First-principles data

Crystal; System; Theory; Remark; Result
Cu2O(111) (clean surface); "Al atom (in C4H10AlO; bonded to O and C, and to 2 O of the surface) of reacted AlMe2(OiPr) (split into C4H10AlO (on Cu and O) and CH3 (on O)), coverage 0.81 per nm²"; r²SCAN ΔSCF on r²SCAN+rVV10 geometries; "not checked against measurements; another termination may be more stable; the surface is metastable, as it has a lower form; includes a rearrangement of the slab; other products may be lower"; "Al 2p3/2 binding energy shift vs. gaseous dimethylaluminum isopropoxide (reference Al bonded to O and 2 C) -0.97 eV; initial-state part of the Al 2p3/2 shift (relative to Al bonded to O and 2 C in gaseous AlMe2(OiPr)) 0.57 eV; final-state (screening) contribution to the Al 2p3/2 core-level binding-energy shift relative to Al bonded to O and 2 C in gaseous AlMe2(OiPr) -1.54 eV"
pristine cobalt (0001) substrate; Al atom (bonded to C and Cl, and to 3 Co of the surface) of intact adsorbed AlMe2Cl, coverage 1.19 per nm²; r²SCAN ΔSCF on r²SCAN+rVV10 geometries; "not checked against measurements; partly dissociated, with a bond stretched by over 18%; at best metastable, as a reacted form is lower"; "Al 2p3/2 CLS (reference: Al bonded to 2 C and Cl in AlMe2Cl gas, WF of the adsorbate-free surface added) -2.28 eV; initial-state part of the Al 2p3/2 shift (relative to Al bonded to 2 C and Cl in gaseous AlMe2Cl, after adding the adsorbate-free surface's work function) 0.83 eV; final-state (screening) part of the Al 2p3/2 shift (relative to Al bonded to 2 C and Cl in gaseous AlMe2Cl, after adding the adsorbate-free surface's work function) -3.11 eV"